First-principles data

We ran r²SCAN+U on CrP3O9 (space group P-6c2) and found that its mass density is 2.72 g cm⁻³ and its energy relative to the most stable decomposition products is 19 meV per atom.

When Mg2HgS3 (space group Fdd2) is calculated with r²SCAN+rVV10, the equilibrium morphology flatness is 1.07.

When Mo2GaB (space group P63/mmc) is calculated with r²SCAN, the enthalpy of formation is -0.26 eV per atom.

We ran HSE on AlSiP3 (space group Pnma) and found that its calculated energy band gap is 0.87 eV.

We ran r²SCAN+rVV10 on ScTi2Sn (space group Cmcm) and found that its enthalpy of formation is -0.38 eV per atom.

When Pr2PtO4 (space group Cmce) is calculated with the study of doping limits (r²SCAN, against HSE06's band edges), the n-type doping limit (E_CBM − EF) is 0.66 eV, the p-type pinning energy relative to the VBM is 0.26 eV and the doping limit (lesser of n-type and p-type) is 0.26 eV.

When alpha-bismuth(III) telluride is calculated with optB86b-vdW, the magnetization M is 0.00 μB per atom.

We ran r²SCAN+rVV10 on the (01-12) surface of HgSn2As2 (space group R-3m) and found that its workfunction is 4.55 eV.

When ReFe15Pt40 (space group P1) is calculated with r²SCAN, the magnetization M is 1.10 μB per atom.

We ran r²SCAN on the (010) surface of Zr3Co (space group Cmcm) and found that its workfunction is 3.79 eV.

We ran r²SCAN on Mn3Fe3Si2 (space group R3m) and found that its atomic volume is 11.9 Å3/atom.

When Sc3Te4 (space group R3m) is calculated with r²SCAN+rVV10, the K0 is 34 GPa.

When CrAu4 (space group I4/m) is calculated with r²SCAN+rVV10, the atomic volume is 16.8 Å3/atom.

When Ti5VC4 (space group C2/m) is calculated with r²SCAN, the highest magnetic moment on any atom is 0.71 μ_B, the magnetisation μ0M is 0.00 T, the magnitude of the spin polarisation P at the Fermi energy is 0.00 % and the FM stabilisation energy against the most favourable competing order is -9.8 meV per magnetic atom.

When interstitial C in ScHf5N4 (space group C2/m) is calculated with r²SCAN, the binding energy for single-C insertion is 2.78 eV, the excess volume of the cell with one added C atom over the pristine cell is 1.5 Å3 and the Δμ_tot of the cell upon incorporation of a single C atom is 0.00 μ_B.

We ran HSE06, as a correction to r²SCAN+rVV10 on the (10-14) surface of ScAl(BO3)2 (space group R-3) (against: CdTe) and found that its IP (HSE06) is 8.69 eV and its HSE06 electron affinity is 2.21 eV.